the reaction CH3CH2CH2CH2* → CH3CH2CHCH2* + H* on Ru(10-15) by RPBE//rev-vdW-DF2 (remark: not checked against measurements) → reaction energy (each species adsorbed separately) -0.49 eV